Simulation summary

crystal; space group; method; remark; result
In2Al3As4Sb; R3m; PET-MAD-S 1.6 (machine-learned potential); -; elastic constant C44 26.59 GPa
Hg₂SSe; No. 156; GGA-PBEsol; doubtful; "elastic constant C44 12.12 GPa; Poisson's ratio (Hill average) 0.381; longitudinal speed of sound in a polycrystal 3.063 km/s; transverse speed of sound in a polycrystal 1.344 km/s; elastic Debye temperature 150.1 K"
Ag₅In₃; No. 164; PET-OMat-S (machine-learned potential); -; elastic constant C44 5.71 GPa
TiVO₄; No. 113; MACE-MPA-0 (machine-learned potential); -; "elastic constant C44 88.76 GPa; Poisson's ratio (Hill average) 0.306; longitudinal speed of sound in a polycrystal 8.525 km/s; transverse speed of sound in a polycrystal 4.510 km/s; elastic Debye temperature 684.5 K"
Zn₂SeTe; No. 156; PET-MAD-S 1.6+D3(BJ) (machine-learned potential); -; elastic constant C44 21.79 GPa
Ni₃Al₅; No. 123; MACE-MPA-0 (machine-learned potential); -; "elastic constant C44 57.38 GPa; Poisson's ratio (Hill average) 0.344"
Ti₂ZrCN₂; No. 156; PET-OMat-S (machine-learned potential); -; "elastic constant C44 166.6 GPa; Poisson's ratio (Hill average) 0.241; longitudinal speed of sound in a polycrystal 8.823 km/s; transverse speed of sound in a polycrystal 5.156 km/s; elastic Debye temperature 772.1 K"
Ga₆N₅P; No. 156; GFN1-xTB (tight binding); -; "elastic constant C44 33.26 GPa; Poisson's ratio (Hill average) 0.290; Vickers hardness (empirical estimate) 6.287 GPa"
AlIn₄Ga₃N₈; No. 81; MACE-MPA-0 (machine-learned potential); -; "elastic constant C44 90.82 GPa; highest zone-centre vibration of the computed cell 679.5 cm⁻¹; energy of mixing from In5Ga3N8 and Al5Ga3N8 in the P-4 structure 13.45 meV/atom; Poisson's ratio (Hill average) 0.294; Vickers hardness (empirical estimate) 9.551 GPa; longitudinal speed of sound in a polycrystal 5.921 km/s"
Sn₃Ge₃P₇N; No. 174; MACE-MPA-0 (machine-learned potential); -; "elastic constant C44 5.75 GPa; highest zone-centre vibration of the computed cell 577.5 cm⁻¹"
MnFeCo₆Si₈; No. 146; PET-OMat-S (machine-learned potential); -; "elastic constant C44 116.2 GPa; highest zone-centre vibration of the computed cell 456.4 cm⁻¹; energy of mixing from FeCo3Si4 and MnCo3Si4 in the R3 structure 0.422 meV/atom; Poisson's ratio (Hill average) 0.270; longitudinal speed of sound in a polycrystal 7.499 km/s; transverse speed of sound in a polycrystal 4.208 km/s"
Hf₂NbTi₂C₅; No. 160; PET-OMAD-S (machine-learned potential); -; "elastic constant C44 188.2 GPa; Poisson's ratio (Hill average) 0.226"